DFT results

An O atom (bonded to 2 Ga and 1 Zn at 1.82 to 2.06 Å) in amorphous mixed oxide of indium, gallium and zinc in the atomic proportions 1:1:2 (defect-free, quenched sample 2) was studied in r2SCAN with semicore states (remark: such values missed their lab check; a learned potential made the glass), where its ¹⁷O quadrupolar coupling constant C_Q equals -4.56 MHz.
Within r2SCAN with semicore states, an O atom (bonded to 1 In, 1 Ga and 1 Zn at 1.85 to 2.13 Å) in a-InGaZnO$_{4}$ (defect-free, quenched sample 1) (remark: such values missed their lab check; a learned potential made the glass) is found to have a ¹⁷O quadrupolar coupling constant C_Q of 5.53 MHz.
An O atom (bonded to 1 In, 1 Ga and 1 Zn at 1.81 to 2.17 Å) in amorphous In-Ga-Zn oxide (In:Ga:Zn = 1:3:2) (defect-free, quenched sample 1) was studied in LAK on r2SCAN geometries (remark: such values missed their lab check; a learned potential made the glass), where its ¹⁷O quadrupolar coupling constant C_Q equals 4.66 MHz.
Within HSE06 on r2SCAN geometries, an O atom (bonded to 1 In and 3 Zn; 3.80 Å from the defect) at interstitial H (charge +1; as a hydroxyl; nearest metals Zn at 2.3 Å, Zn at 2.4 Å, Zn at 2.4 Å, Zn at 2.5 Å and Zn at 2.9 Å) in amorphous In-Zn oxide (In:Zn = 1:5) (remark: such values missed their lab check; a learned potential made the glass; includes a lasting rearrangement of the glass) is found to have a ¹⁷O quadrupolar coupling constant C_Q of -1.55 MHz.